DFT results

hybrid DFT (HSE06) predicts that Mn on Al's site in Ga3AlP4 [P-43m] (an ordered alloy) (remark: this method missed its lab check on levels) has a 300 K emission peak width (FWHM) for capture of a CBM electron by the 0 charge state of 0.26 eV.
DD-RSH-CAM gives a lead-on-cadmium substitution in zinc-blende cadmium telluride [F-43m] a 300 K emission peak width (FWHM) for capture of a CBM electron by the +1 charge state of 0.27 eV.
hybrid DFT (HSE06) gives Ba on Al's site in luzonite Ga3AlAs4 [P-43m] (an ordered alloy) (remark: not checked against measurements) a 300 K emission peak width (FWHM) for capture of a CBM electron by the 0 charge state of 0.32 eV.